formula & symmetry & functional & ΔE$_{coh}$ (DMC − DFT) [eV/atom] \\
\hline
trigonal BeCaPH & #156 & diffusion Monte Carlo on cohesion (with LDA's fixed nodes, against r2SCAN+rVV10) & -0.32 \\
monoclinic CsSeO$_3$ & #11 & diffusion Monte Carlo on cohesion (with LDA's fixed nodes, against r2SCAN) & -0.09 \\
monoclinic Y$_2$OS$_2$ & #14 & diffusion Monte Carlo on cohesion (with LDA's fixed nodes, against r2SCAN) & 0.08 \\
K2NiF4-type ZrBa$_2$O$_4$ & - & diffusion Monte Carlo on cohesion (with LDA's fixed nodes, against r2SCAN) & 0.01 \\
scheelite-type RbIO$_4$ & - & diffusion Monte Carlo on cohesion (with LDA's fixed nodes, against r2SCAN+rVV10) & -0.19 \\
hexagonal Na$_3$Sb & - & diffusion Monte Carlo on cohesion (with LDA's fixed nodes, against r2SCAN+rVV10) & -0.06 \\
BaAlPH2 & Pnma & diffusion Monte Carlo on cohesion (with LDA's fixed nodes, against r2SCAN+rVV10) & -0.11 \\
cubic K$_2$CsSb & - & diffusion Monte Carlo on cohesion (with LDA's fixed nodes, against r2SCAN+rVV10) & -0.11 \\
rhombohedral LaNa$_3$I$_3$Br$_3$ & #146 & diffusion Monte Carlo on cohesion (with LDA's fixed nodes, against r2SCAN+rVV10) & -0.04 \\
tetragonal BeLiP & #129 & diffusion Monte Carlo on cohesion (with LDA's fixed nodes, against r2SCAN) & -0.19 \\
rhombohedral ZrI$_2$ & #160 & diffusion Monte Carlo on cohesion (with LDA's fixed nodes, against r2SCAN+rVV10) & -0.02 \\
Cs$_2$LiScBr$_6$ & Fm$\bar{3}$m, cubic & diffusion Monte Carlo on cohesion (with LDA's fixed nodes, against r2SCAN) & 0.06 \\
orthorhombic ClO$_2$F & #19 & diffusion Monte Carlo on cohesion (with LDA's fixed nodes, against r2SCAN+rVV10) & -0.30 \\
orthorhombic MgNa$_2$Cl$_4$ & #55 & diffusion Monte Carlo on cohesion (with LDA's fixed nodes, against r2SCAN) & 0.04 \\
monoclinic Se$_2$S & #5 & diffusion Monte Carlo on cohesion (with LDA's fixed nodes, against r2SCAN+rVV10) & -0.27 \\
BeSe2O5 & C2 & diffusion Monte Carlo on cohesion (with LDA's fixed nodes, against r2SCAN+rVV10) & -0.26 \\